We ran r²SCAN+rVV10 on CuGeAsS (space group #160) and found that its magnetic moment is 0.00 μB per atom.